Computed values

Cr3Si-type Mo₃Sn (+1.6% (110) biaxial strain) was studied in HSE06, where its DOS near EF (about ±0.2 eV) equals 0.491 states/eV per atom, its E_strain equals 10.51 meV per atom and its ⟨σ∥⟩ (tension positive) equals 6.363 GPa. Ni5SiAs in P4/mmm (on the lattice of Ni5GaAs) was studied in BEEF-vdW, where its DOS near EF (about ±0.2 eV) equals 0.640 states/eV per atom.